Crystal	Case	Theory	Remark	Result
vacant As site near the boundary between HfO₂ and GaAs(110)	site 5.0 Å inside GaAs from interface 1, where the upper (110) face of GaAs meets HfO₂, with 4 Ga nearest neighbours	HSE06	one site in one model; a metastable level; this method missed its lab check	E_t − E_v (+3/+2), GaAs 0.11 eV; E_C − E_t (+3/+2, GaAs) 1.14 eV; (+3/+2) charge transition level above the a-HfO₂ VBM 3.54 eV; depth of the (+3/+2) defect level below the conduction band edge of amorphous HfO₂ 2.02 eV; E_t − E_v (+1/0), GaAs 0.79 eV; E_C − E_t (+1/0, GaAs) 0.46 eV
O-vacancy defect close to the Al₂O₃-on-GaAs(001) interface (GaAs termination: Ga)	4.7 Å into the amorphous Al2O3 from interface 2, the lower cation-terminated (001) face of GaAs against Al2O3, at a site bonded to 4 Al	r2SCAN	one site in one model; one charge is only metastable; includes a wider rearrangement of the stack; not converged with the cell's size; a lower structure may be missing; the same calculation in HSE06 missed its lab check	E_t − E_v (+2/+1), GaAs 1.25 eV; E_t − E_v (+2/0), GaAs 1.00 eV